DFT results

[PBEsol on r2SCAN geometries] interstitially incorporated Ru in amorphous Sc2O3, charge q = +2, EF − E_VBM = Eg/2, mean of the per-cell minimum-energy sites (remark: not checked against measurements; a learned potential made the glass; the glass settled further in some cells): solution energy relative to bulk Ru = 2.73 eV, E_sol (ref. free Ru atom) = -5.04 eV
[optB86b-vdW on r2SCAN geometries] Mo3Si (trimolybdenum silicide) in Pm-3n, substitutional titanium on the molybdenum site, element-rich limits at μi = μi(pure element) or where a vacancy formation energy reaches zero, other compounds neglected (remark: not checked against measurements): dissolution energy of Ti from bulk Ti (Mo-rich) = -0.93 eV, dissolution energy of Ti from bulk Ti (Si-rich) = -1.33 eV
[RPBE on r2SCAN geometries] Al3Ni2 in P-3m1, substitutional iron on the aluminum site, lowest-energy inequivalent site (remark: not checked against measurements): defect formation energy of dissolved Fe, chemical potentials fixed by bulk Fe and bulk Al = 1.64 eV
[RPBE on r2SCAN geometries] Ni3Si (trinickel silicide) in Pm-3m, substitutional tin on the nickel site (remark: not checked against measurements): defect formation energy of dissolved Sn, chemical potentials fixed by bulk Sn and bulk Ni = 1.81 eV